At the r²SCAN+rVV10 level, a free-standing (111) film of 5 cation layers cut from cubic P-43m ZrO2 (at -4.5% biaxial strain, bare, held to its symmetry) (remark: not checked against measurements; keeps its phase only while its symmetry is held) shows a ⟨d_bond⟩ in cation layer 1 from the P+ face of 2.157 Å, a ⟨d_bond⟩ in cation layer 2 from the P+ face of 2.152 Å, a ⟨d_bond⟩ in cation layer 3 from the P+ face of 2.154 Å, a ⟨d_bond⟩ in cation layer 4 from the P+ face of 2.152 Å and a ⟨d_bond⟩ in cation layer 5 from the P+ face of 2.168 Å.

At the r²SCAN+rVV10 level, a (0001) slab in vacuum with 10 cation layers cleaved from bulk wurtzite ZnO (space group P6_3mc) (2×2 cell, with 2 × (OH⁻ added on the positive face and H⁺ added on the negative face) per 36 Å² cell) (remark: not checked against measurements) shows a ⟨d_bond⟩ in cation layer 1 from the P+ face of 2.029 Å, a ⟨d_bond⟩ in cation layer 2 from the P+ face of 1.974 Å, a ⟨d_bond⟩ in cation layer 3 from the P+ face of 1.971 Å, a ⟨d_bond⟩ in cation layer 4 from the P+ face of 1.970 Å, a ⟨d_bond⟩ in cation layer 5 from the P+ face of 1.971 Å and a ⟨d_bond⟩ in cation layer 6 from the P+ face of 1.970 Å.

According to r²SCAN+rVV10, an unsupported 6-cation-layer HfO₂ (001) slab cleaved from the tetragonal P42/nmc phase (indexed on a 3.6 × 3.6 × 5.2 Å cell, with 4 H2O taken up on each face per 25 Å² cell) (remark: not checked against measurements; it may have no barrier to the lower form; only metastable) has an avg. bond length (cation layer no. 1 from the surface, top/bottom avg.) of 2.148 Å, an avg. bond length (cation layer no. 2 from the surface, top/bottom avg.) of 2.144 Å and an avg. bond length (cation layer no. 3 from the surface, top/bottom avg.) of 2.144 Å.